[r2SCAN] VCrFeGa (space group F-43m): convex hull distance ΔE_hull = 64 meV per atom, cohesion energy = 4.02 eV/atom, DOS at EF = 0.67 per eV per atom, unrenormalised electronic heat capacity coefficient = 6.32 mJ/(mol K²), mass per unit volume = 7.24 g/cm^3
[r2SCAN+U+rVV10] MoOSeCl7 (space group P-1): convex hull distance ΔE_hull = 3 meV per atom
[r2SCAN] Ca8N5 (space group F-43m): convex hull distance ΔE_hull = 44 meV per atom, cohesion energy = 4.02 eV/atom
[r2SCAN+U] Ba3NiO4 (space group R-3): convex hull distance ΔE_hull = 30 meV per atom, mass per unit volume = 5.99 g/cm^3
[r2SCAN+rVV10] Cs8Au3Br4 (space group C2/m): convex hull distance ΔE_hull = 79 meV per atom, cohesion energy = 2.73 eV/atom, formation energy E_f calculated with spin–orbit coupling (SOC) = -1.126 eV/atom
[r2SCAN] La3AuC (space group C2/m): convex hull distance ΔE_hull = 45 meV per atom, cohesion energy = 5.02 eV/atom, DOS at EF = 0.70 per eV per atom, unrenormalised electronic heat capacity coefficient = 8.20 mJ/(mol K²), mass per unit volume = 7.64 g/cm^3
[r2SCAN+rVV10] Na3NpSn2Se6 (space group C2/m): convex hull distance ΔE_hull = 22 meV per atom
[r2SCAN+rVV10] LiPuI4 (space group P2/m): convex hull distance ΔE_hull = 20 meV per atom